DD-RSH-CAM predicts that LiCs2SiSe (P-42m) has a computed fundamental gap at the DD-RSH-CAM level of 2.64 eV.

r2SCAN+rVV10 gives AgAlSiTe4 (I-4) a heat of formation of -0.27 eV per atom.

r2SCAN gives Hf3N2 (R3m) a heat of formation of -1.50 eV per atom.

HSE06+D3 predicts that WCuCsS4 (I-4) has a mean atomic volume of 25.1 Å³ per atom.

r2SCAN gives PtIn (P4/mmm) a magnetic moment of 0.00 μ_B/atom.

r2SCAN+U gives FeLaGe2O7 (P3221) a modulus of rigidity of 35 GPa and a Young's modulus of 94 GPa.

RPBE gives a (001)-oriented Al4OsCoLa2 surface (P21/m) an E_ads(N) from RPBE of -1.15 eV.

r2SCAN gives hydrogen in an interstitial position in In4Mg19Ba6 (C2/m) a binding energy of an extra hydrogen atom to the host lattice of 0.94 eV, an excess volume of the cell with one added H atom over the pristine cell of -9.6 Å^3 and a change in total magnetic moment of the cell on adding one H atom of -0.89 μ_B.

r2SCAN gives a (101)-oriented surface of NiFe2O4 (NFO) (I-42d) (remark: may be polar) a surface energy of 1.67 J m⁻².

r2SCAN predicts that zavaritskite (bismuth oxide fluoride) has a D_calc of 9.31 g cm⁻³, a decomposition energy ΔE_d (compound minus competing phases) of -23 meV/atom and a crystal binding energy relative to isolated atoms of 3.94 eV per atom. Experiment gives it a density of 9.21 g/cm³ (zavaritskite, from X-ray cell).

r2SCAN gives a (111)-oriented GaTi2GeC surface (P21/m) a surface energy of 1.41 J m⁻².

HSE06+D3 predicts that Ba3CuP8F48 (Amm2) (remark: the magnetic order is undecided) has a magnetic moment of 0.02 μ_B/atom.

r2SCAN+rVV10 predicts that Cs2Ba17Ti2O20 (P4mm) has a formation energy E_f of 5 nm NPs of -2.686 eV per atom.

PBEsol gives a (11-22)-oriented Ni4CaB surface (P6/mmm) (no spin) a work function of 3.86 eV.

r2SCAN predicts that Cs2Hg3C22 (C2/m) has a mean atomic volume of 14.2 Å³ per atom.

r2SCAN+rVV10 predicts that Mg3Ag2Te4 (P-43m) has a heat of formation of -0.66 eV per atom.

r2SCAN+rVV10 gives CsC4Bi2Se (P2/m) a mean atomic volume of 23.4 Å³ per atom.

HSE06 gives Sr3B8O13F4 (Cm) a computed VBM–CBM gap of 8.89 eV.

r2SCAN+rVV10 gives TiS (titanium(II) sulfide) (R3m) a compression modulus of 77 GPa.

r2SCANh predicts that SnAs (tin monoarsenide) (Pbam) has a heat of formation of -0.07 eV per atom.

HSE06 predicts that InVO2F4 (P21/m) has a computed smallest direct gap of 5.10 eV and a computed electronic band gap E_g with SOC included of 5.07 eV.

HSE06 gives HfMnN2 (Pna21) a computed VBM–CBM gap of 2.53 eV.

r2SCAN predicts that a (10-11)-oriented WTeO6 surface (R-3) has an IP of 6.38 eV.

r2SCAN predicts that a neutral N vacancy in Sc3GeN2 (P63/mmc) has a total magnetic moment difference (cell with one vacancy minus perfect cell) of 0.00 μ_B.